DFT results

- GaAlO<sub>3</sub>(0001) surface (space group No. 148), 8.8 Å film: LDA (remark: doubtful: it includes the strain energy of another functional's geometry) surface energy 1.31 J/m²
- chalcostibite copper antimony disulphide(100) surface, 15.0 Å film: r2SCAN surface energy 0.48 J/m²
- WTiC<sub>2</sub>(10-10) surface (space group No. 166), 4.4 Å film: r2SCAN (remark: doubtful: it includes the strain energy of another functional's geometry) surface energy 3.58 J/m²
- wurtzite mercury(II) telluride(10-10) surface, 12.0 Å film: PET-MAD-S 1.6 (machine-learned potential) surface energy 0.16 J/m²
- ordered Ga<sub>0.6</sub>Al<sub>0.4</sub>Sb(11-20) surface (space group No. 160), 8.8 Å film: LDA (remark: doubtful: it includes the strain energy of another functional's geometry) surface energy 0.66 J/m²
- TaNb<sub>2</sub>N<sub>3</sub>(10-10) surface (space group No. 189), 4.5 Å film: r2SCAN+rVV10 (remark: doubtful: it includes the strain energy of another functional's geometry) surface energy 3.06 J/m²
- nickel antimonide sulfide(001) surface (space group No. 198), 11.7 Å film: PBEsol surface energy 0.64 J/m²
- Ag<sub>2</sub>Cd(100) surface (space group No. 71), 9.1 Å film: optB88-vdW surface energy 1.09 J/m²
- rocksalt indium monophosphide(001) surface (space group No. 225), 13.8 Å film: PBEsol (remark: doubtful: it includes the strain energy of another functional's geometry) surface energy 0.51 J/m² [lab value: InP (F-43m): surface energy 0.86 J/m² (single crystal, (110) face, indentation bend fracture)]
- 4H-metallic silver(0001) surface, 7.0 Å film: PW91 surface energy 0.93 J/m² [lab value: Ag (Fm-3m): mean surface energy 1.14 J/m²]
- indium metal(110) surface (space group No. 225), 9.8 Å film: PBE (remark: doubtful: it includes the strain energy of another functional's geometry) surface energy 0.36 J/m² [lab value: In (I4/mmm): mean surface energy 0.63 J/m² (generally measured just below melting point)]
- Cu2SnS3 (space group Cc), (010) surface, 11.3 Å film: PET-OMat-S (machine-learned potential) surface energy 0.40 J/m²
- TiAl4 (space group C2/m), (100) surface, 10.9 Å film: WC (remark: doubtful: it includes the strain energy of another functional's geometry) surface energy 1.51 J/m²
- Ba3Sc2O6 (space group I4/mmm), (101) surface, 8.1 Å film: rigid-ion Morse (force field) surface energy 0.87 J/m²
- WTi<sub>5</sub>C<sub>6</sub>(100) surface (space group No. 12), 12.8 Å film: LDA surface energy 2.05 J/m²
- Na2Zn (space group I4/mcm), (101) surface, 6.7 Å film: r2SCAN (remark: doubtful: it includes the strain energy of another functional's geometry) surface energy 0.32 J/m²